Simulation summary

rev-vdW-DF2 gives Ca6SO2Cl6 (P-31m) (remark: doubtful: it includes the strain energy of another functional's geometry) a ΔH<sub>mix</sub> relative to Ca<sub>2</sub>SCl<sub>2</sub> (P-3m1) and Ca<sub>2</sub>OCl<sub>2</sub> (P-3m1) of 33.13 meV/atom.